Computed values

Within r²SCAN, Rb₂Sr(CO₃)₂ in R3̄m is found to have a modulus of the strontium nuclear quadrupole coupling e²Qq/h of 2.02 MHz, a highest-frequency Sr NQR line of 0.337 MHz, a Vzz at the C nucleus of 3.10 ×10²¹ V/m², an asymmetry parameter of the electric field gradient at C of 0.00, a Vzz at the O nucleus of 12.2 ×10²¹ V/m² and an asymmetry parameter of the electric field gradient at O of 0.99.
Within r²SCAN+rVV10, C₁₅H₁₇F₂NO in P1̄ is found to have a modulus of the nitrogen nuclear quadrupole coupling e²Qq/h of 5.90 MHz and a highest-frequency N NQR line of 4.48 MHz.